- CdAl₄As₄S in No. 160: DD-r2SCANH with spin-orbit coupling calculated E_gap 2.45 eV